Computed values

AlSiSe3 (space group No. 162), neutral selenium-site vacancy (V_Se); r²SCAN+rVV10; change in net magnetic moment per vacancy 0.00 μ_B
Cu2ZnSnTe3Se (space group No. 1); HSE06; calculated electronic band gap 0.60 eV